Calculated properties

r2SCAN+rVV10 gives a surface Ta atom (bonded to 5 N, and to N of the adsorbate; 0.5 Å below the adsorbate-free surface's top heavy atom; one of 2 alike) beside intact adsorbed Sn(NMe2)4 on distorted, bare (100) slab of cubic TaN (adsorbed at an areal density of 0.65/nm²) (remark: the thin slab distorts; the surface is metastable, as it has a lower form; at best metastable, as a reacted form is lower) a shortest bond length Ta-N of 2.23 Å, a longest bond length Ta-N of 2.31 Å and a bond length Ta-N (to the adsorbate) of 2.30 Å.